First-principles data

According to r2SCAN+rVV10 with HSE06 band edges, the hexagonal BN(0001)/Te₂O₅(100) interface has a valence-band edge of the film above that of the substrate of 2.03 eV and a conduction-band edge of the film above that of the substrate of 4.22 eV. According to r2SCAN+rVV10 with HSE06 band edges, the MgAl₂O₄(110)/ZnAl₂O₄(110) interface has a valence-band edge of the film above that of the substrate of -0.505 eV and a conduction-band edge of the film above that of the substrate of 0.726 eV. According to r2SCAN+rVV10 with HSE06 band edges, the CdCl₂(0001)/ZnCN₂(110) interface has a valence-band edge of the film above that of the substrate of -1.64 eV and a conduction-band edge of the film above that of the substrate of -1.70 eV. According to r2SCAN+rVV10 with HSE06 band edges, P4/nmm BiOCl(001) on Pnma Sb2Se3(100) has a valence-band edge of the film above that of the substrate of -2.67 eV and a conduction-band edge of the film above that of the substrate of -0.649 eV. According to r2SCAN+rVV10 with HSE06 band edges, F-43m GaSb(110) on Fm-3m MgO(100) has a valence-band edge of the film above that of the substrate of 1.84 eV and a conduction-band edge of the film above that of the substrate of -4.23 eV. At the r2SCAN+rVV10 with HSE06 band edges level, the monoclinic Ga₂O₃(100)/tetragonal GeO₂(100) interface, lattice match 2 shows a valence-band edge of the film above that of the substrate of 1.26 eV and a conduction-band edge of the film above that of the substrate of 1.68 eV. According to r2SCAN+rVV10 with HSE06 band edges, Pna21 ZnGeN2(100) on Pna21 MgSiN2(100) has a valence-band edge of the film above that of the substrate of 0.505 eV and a conduction-band edge of the film above that of the substrate of -1.82 eV. At the r2SCAN+rVV10 with HSE06 band edges level, the Li₂O(111)/Al₄C₃(0001) interface shows a valence-band edge of the film above that of the substrate of -3.82 eV and a conduction-band edge of the film above that of the substrate of 0.704 eV. According to r2SCAN+rVV10 with HSE06 band edges, the CaSe(100)/BaZrO₃(100) interface has a valence-band edge of the film above that of the substrate of 2.29 eV and a conduction-band edge of the film above that of the substrate of 0.457 eV. At the r2SCAN+rVV10 with HSE06 band edges level, P63mc InN(0001)A on R-3m Bi2Se3(0001) shows a valence-band edge of the film above that of the substrate of -0.678 eV and a conduction-band edge of the film above that of the substrate of -0.215 eV. According to r2SCAN+rVV10 with HSE06 band edges, R-3c LaAlO3(10-14) on P41212 MgAs4(103) has a valence-band edge of the film above that of the substrate of -3.09 eV and a conduction-band edge of the film above that of the substrate of 0.750 eV. According to r2SCAN+rVV10 with HSE06 band edges, the SrSb₂O₆(112̄0)/ZnSiO₃(100) interface has a valence-band edge of the film above that of the substrate of -0.878 eV and a conduction-band edge of the film above that of the substrate of -1.57 eV. According to r2SCAN+rVV10 with HSE06 band edges, the MgF₂(100)/PbTi₃O₇(100) interface has a valence-band edge of the film above that of the substrate of -4.75 eV and a conduction-band edge of the film above that of the substrate of 1.59 eV. According to r2SCAN+rVV10 with HSE06 band edges, the LiI(110)/InGaAs₂(100) [zincblende (110)] interface has a valence-band edge of the film above that of the substrate of -1.55 eV and a conduction-band edge of the film above that of the substrate of 2.86 eV. At the r2SCAN+rVV10 with HSE06 band edges level, the KCl(110)/Ba₂TiO₄(101̄) interface shows a valence-band edge of the film above that of the substrate of -0.838 eV and a conduction-band edge of the film above that of the substrate of -0.00891 eV. According to r2SCAN+rVV10 with HSE06 band edges, the BaSe(100)/ZnTe(110) interface has a valence-band edge of the film above that of the substrate of -0.694 eV and a conduction-band edge of the film above that of the substrate of -0.0601 eV. Measurements on the interface of GaN with Ga2O3 find a valence band offset of 1.4 eV (GaN's edge is the higher, polycrystalline Ga2O3, by oxidation, XPS Kraut method) and a conduction band offset of 0.3 eV (Ga2O3's edge is the higher, electron-beam evaporated Ga2O3, XPS). At the r2SCAN+rVV10 with HSE06 band edges level, the hexagonal GaN(112̄0)/rhombohedral Ga₂O₃(011̄2) interface shows a valence-band edge of the film above that of the substrate of 1.57 eV and a conduction-band edge of the film above that of the substrate of 0.135 eV. At the r2SCAN+rVV10 with HSE06 band edges level, the InSb(110)/PbTe(110) interface, lattice match 2 shows a valence-band edge of the film above that of the substrate of 0.396 eV and a conduction-band edge of the film above that of the substrate of 0.228 eV. According to r2SCAN+rVV10 with HSE06 band edges, the NaF(100)/RbF(100) interface has a valence-band edge of the film above that of the substrate of -0.400 eV and a conduction-band edge of the film above that of the substrate of 0.694 eV. According to r2SCAN+rVV10 with HSE06 band edges, P63/mmc GaS(0001) on P42/nmc HfO2(101) has a valence-band edge of the film above that of the substrate of 1.55 eV and a conduction-band edge of the film above that of the substrate of -2.47 eV. At the r2SCAN+rVV10 with HSE06 band edges level, the ZnF₂(100)/perovskite CaSnO₃(100) interface, lattice match 2 shows a valence-band edge of the film above that of the substrate of -1.75 eV and a conduction-band edge of the film above that of the substrate of 0.197 eV. According to r2SCAN+rVV10 with HSE06 band edges, the AlPO₄(0001)/SiO₂(101) [P4₁2₁2] interface has a valence-band edge of the film above that of the substrate of -0.743 eV and a conduction-band edge of the film above that of the substrate of -0.458 eV. According to r2SCAN+rVV10 with HSE06 band edges, Ia-3 Y2O3(110) on P42/nmc HfO2(100) has a valence-band edge of the film above that of the substrate of -0.225 eV and a conduction-band edge of the film above that of the substrate of -0.851 eV. When the interface of WSe2 with MoSe2 is measured, the valence band offset is 0.3 eV (in size, atomically thin van der Waals heterostructure, submicrometer ARPES). According to r2SCAN+rVV10 with HSE06 band edges, P63/mmc MoSe2(0001) on P63/mmc WSe2(0001) has a valence-band edge of the film above that of the substrate of -0.168 eV and a conduction-band edge of the film above that of the substrate of -0.182 eV. At the r2SCAN+rVV10 with HSE06 band edges level, the BaSnO₃(100)/Ba₂CaWO₆(001) interface shows a valence-band edge of the film above that of the substrate of 0.0446 eV and a conduction-band edge of the film above that of the substrate of -1.62 eV. According to r2SCAN+rVV10 with HSE06 band edges, R-3m Bi2Se3(0001) on Cmc21 Ag2GeS3(100) has a valence-band edge of the film above that of the substrate of 0.192 eV and a conduction-band edge of the film above that of the substrate of -1.21 eV. At the r2SCAN+rVV10 with HSE06 band edges level, the PbCl₂(100)/Te₂SO₇(010) interface shows a valence-band edge of the film above that of the substrate of 1.29 eV and a conduction-band edge of the film above that of the substrate of 0.722 eV. According to r2SCAN+rVV10 with HSE06 band edges, Fm-3m CaO(100) on P-1 HfZrO4(110) [baddeleyite (110)], fit 4 has a valence-band edge of the film above that of the substrate of 0.472 eV and a conduction-band edge of the film above that of the substrate of 0.415 eV. At the r2SCAN+rVV10 with HSE06 band edges level, the KI(110)/ScAlO₃(100) interface shows a valence-band edge of the film above that of the substrate of 1.10 eV and a conduction-band edge of the film above that of the substrate of -0.726 eV. At the r2SCAN+rVV10 with HSE06 band edges level, Fd-3m MgAl2O4(110) on I4/m Ba2CaWO6(112) shows a valence-band edge of the film above that of the substrate of -0.569 eV and a conduction-band edge of the film above that of the substrate of 2.46 eV. At the r2SCAN+rVV10 with HSE06 band edges level, Fd-3m MgAl2O4(110) on Fm-3m GeTe(110), fit 2 shows a valence-band edge of the film above that of the substrate of -3.90 eV and a conduction-band edge of the film above that of the substrate of 3.09 eV. At the r2SCAN+rVV10 with HSE06 band edges level, the Gd₂O₃(110)/Sb₂S₃(100) interface (remark: 4f levels left out) shows a valence-band edge of the film above that of the substrate of -1.52 eV and a conduction-band edge of the film above that of the substrate of 2.09 eV.